DFT results

Within HSE06 at r2SCAN's lattice, the C-H pair (C_As–H_i) in AlAs (C2v-symmetric defect, net charge -2) is found to have a H–Al separation averaged over 2 neighbours of the defect's hydrogen atom (64-site supercell, single-k-point sampling) of 1.802 Å and a C–Al separation averaged over 4 neighbours of the defect's carbon atom (64-site supercell, single-k-point sampling) of 2.002 Å.